{"compound": "perovskite CaTiO3:Hf (3 Hf_Ti per 8 f.u.)", "system": "one quasi-random cell, stress-free, space group P1, pseudocubic axes a ≤ b ≤ c", "method": "DFT (LDA)", "remark": "the same calculation in r2SCAN+rVV10 missed its lab check; the cell is polar, so this may be a frozen ferroelectric's response", "frequency of the soft mode polarized along c [1/cm]": 136}